Computed values

* Ge2Si3 [R3m], +2% biaxial strain in the (0001) plane: GFN1-xTB (tight binding) harmonic average of the effective mass of holes over crystal directions 0.281 m_0, E(ε) − E(0) 8.814 meV atom⁻¹, ⟨σ∥⟩ (tension positive) 2.972 GPa
* ordered Hf0.25Zr0.5Ti0.25O2 [Pm], biaxially strained by -0.75% in the (100) plane: PBEsol (remark: doubtful) harmonic average of the effective mass of holes over crystal directions 1.461 m_0